cubic As2Ir2O7 in Fd-3m, No. 227 | MACE-MPA-0 (machine-learned potential) | enthalpy of formation -0.92 eV atom⁻¹
trigonal ZnPb3SeTe3 in P3m1, No. 156 | PET-OMat-S (machine-learned potential) | enthalpy of formation -0.33 eV atom⁻¹
cubic PtNiNb6 in Pm-3, No. 200 | DFT-LDA | enthalpy of formation -0.25 eV atom⁻¹
orthorhombic BiSc2Y2S3 in Cmmm, No. 65 | BEEF-vdW | enthalpy of formation -1.59 eV atom⁻¹